formula, case, theory, remark, (−/0) charge transition level below the CBM [eV], (2−/−) charge transition level below the CBM [eV], (−/0) charge transition level above the VBM [eV], (2−/−) charge transition level above the VBM [eV]
O interstitial in low-density amorphous InGaZnO4 (5.53 g/cm³), "at a site where it rests at charge 0 as a peroxide ion, with O bonded to Ga at 1.86 Å, and O bonded to Zn at 2.12 Å, Zn at 2.14 Å, In at 2.22 Å", DFT-r2SCAN, "a learned potential made the glass; not checked against measurements, and a related check on crystals missed; a single hole may be bound too weakly; one site in one model", 0.27, 0.80, 1.22, 0.69